Simulation summary

Within PW91, a neutral Ge vacancy (site 5 of 9) in Ge9Sn [R3m] (30-atom cell) is found to have a density of states within about 0.4 eV of the Fermi level of 0.229 states/eV per atom.
A (11-20) slab of ScTaC₂ [R-3m] (6.3 Å film) was studied in PBE (remark: doubtful: it includes the strain energy of another functional's geometry), where its surface energy equals 3.05 J/m2.
Within HSE06@PBE, the (11-20) surface of CuPt-ordered AlGaAs2 [R3m] (8.1 Å film) is found to have an ionization energy of 5.52 eV.
A (001) slab of r-TiAl₂ (18.1 Å film) was studied in PBEsol, where its mean distance to the nearest neighbour equals 2.714 Å, its distance between the film's outermost nuclei equals 16.28 Å and its shortest distance between two atoms equals 2.672 Å.
Na₃BSe₂S [Cc] was studied in r²SCAN, where its density equals 2.839 g/cm³, its mean distance to the nearest neighbour equals 2.307 Å, its lattice constant a equals 12.10 Å, its lattice constant b equals 6.853 Å, its lattice constant c equals 8.620 Å and its β of the conventional cell equals 118.0 °.
The (010) surface of TaNb2WO8 [Cmm2] (7.0 Å film) was studied in PBEsol, where its density of states within about 0.2 eV of the Fermi level equals 0.510 states/eV per atom.
Within PBEsol, Cs2Mg2Br3I3 [Pm] is found to have a formation energy of -1.64 eV/atom.
A (001) slab of Pt2Mo-type VNi₂ (15.0 Å film) was studied in revPBE, where its density of states within about 0.2 eV of the Fermi level equals 1.099 states/eV per atom.